Calculated properties

RaPdZn (space group P-6m2, No. 187)
functional: DFT-r2SCAN
calculated band gap: 0.00 eV

SrUO4 (space group Pbcm, No. 57)
functional: DFT-HSE06
calculated band gap: 4.03 eV

Sr2Pd2Tl (space group Immm, No. 71)
functional: DFT-r2SCAN
calculated band gap: 0.00 eV

Li3(SO4)Cl (space group P4/nmm, No. 129)
functional: DFT-r2SCAN
calculated band gap: 7.34 eV